Calculated properties

α-PbO2-type SnO2 (space group Pbcn) by r2SCAN → √⟨u²⟩ per Cartesian component for Sn at 298 K 0.054 Å, √⟨u²⟩ per Cartesian component for O at 298 K 0.071 Å
In2AlCrO6 (space group R3) by r2SCAN+U and HSE06 → highest polar LO phonon frequency 721 cm^-1
Ca3ZnAl4O10 (space group Pca21) by r2SCAN → clamped-ion dielectric permittivity ε(∞) 2.95, ε_ion 6.40, optical refractive index 1.72, birefringence δ 0.006, sub-gap reflectivity R 0.070, electronic polarisability 21.5 Å³ per formula unit
Mg6Ge2Si (space group Immm), electrons by r2SCAN with spin–orbit coupling (remark: The undoped crystal's own electrons and holes change the coefficient by 10 μV/K or more up to 10¹⁹ per cm³ at 600 K and up to 10¹⁹ at 900 K, and the second set's often at heavier doping and lower temperature too. Those values hang on the gap, and on giving electrons and holes the same relaxation time. r2SCAN usually makes a gap too narrow. HSE06 gives these bands a gap of 0.47 eV) → largest ratio of power factor to scattering time at room temperature 7.5 ×10¹⁰ W/(m K² s), largest ratio of power factor to scattering time at 600 K 31 ×10¹⁰ W/(m K² s), largest ratio of power factor to scattering time at 900 K 68 ×10¹⁰ W/(m K² s)
ScZrSnC (space group P63mc) by r2SCAN → plasma energy ħω_p 3.6 eV, Fermi velocity vF (rms) 0.62 ×10⁶ m/s, ħω_ln 24 meV, root-mean-square phonon energy ħω_2 weighted by electron–phonon coupling 36 meV, electron-phonon coupling constant λ times mean square phonon energy 250 meV², phonon energy at which the cumulative electron-phonon coupling λ(ω) reaches half its total 25 meV
BeGeN2 (space group Pna21) by r2SCAN → percent change in lattice parameter a per 1% change in volume 0.32, relative change in lattice constant b (%) for a volume expansion of 1% 0.35, % change in c per 1% change in cell volume 0.33
Ba7In2Se6F8 (space group C2/m) by r2SCAN → position of the strongest infrared absorption band 228 cm^-1, IIR of the strongest band 748 km/mol, total infrared absorption intensity 5520 km/mol, highest polar LO phonon frequency 315 cm^-1
Bi4Ti3O12 (space group Cc), holes by r2SCAN with spin–orbit coupling (remark: The holes are so heavy that they may hop rather than move in bands, which the calculation assumes) → largest ratio of power factor to scattering time at room temperature 7.0 ×10¹⁰ W/(m K² s), largest ratio of power factor to scattering time at 600 K 9.9 ×10¹⁰ W/(m K² s), largest ratio of power factor to scattering time at 900 K 11 ×10¹⁰ W/(m K² s)
normal spinel Li2ZnCl4 by r2SCAN → √⟨u²⟩ per Cartesian component for Li at 298 K 0.175 Å, √⟨u²⟩ per Cartesian component for Zn at 298 K 0.120 Å, √⟨u²⟩ per Cartesian component for Cl at 298 K 0.124 Å
Cs2FeO4 (space group Pnma) by r2SCAN+U → F_vib including zero-point energy at 50 K 52 meV/atom, F_vib including zero-point energy at 100 K 47 meV/atom, F_vib including zero-point energy at 200 K 26 meV/atom, F_vib including zero-point energy at 298 K -4 meV/atom, F_vib including zero-point energy at 600 K -134 meV/atom, F_vib including zero-point energy at 1000 K -362 meV/atom
Nd3UO6Cl3 (space group P63/m) by r2SCAN → √⟨u_c²⟩ of Nd at 298 K 0.078 Å, root mean square atomic displacement (Nd, ⊥ c, 298 K) 0.081 Å, √⟨u_c²⟩ of U at 298 K 0.055 Å, root mean square atomic displacement (U, ⊥ c, 298 K) 0.074 Å, √⟨u_c²⟩ of O at 298 K 0.081 Å, root mean square atomic displacement (O, ⊥ c, 298 K) 0.090 Å
LaNiSi2 (space group Cmcm) by r2SCAN → energy below which phonons contribute half of the electrical resistivity at 77 K 16 meV